DFT results

When BiCa2O6Sc (P21/c, monoclinic) is calculated with r²SCAN+rVV10, the shear modulus is 81 GPa and the Young's modulus is 207 GPa.
We ran DFT-r2SCAN on Co4H (P-3m1, trigonal) and found that its shear modulus is 102 GPa and its Young's modulus is 264 GPa.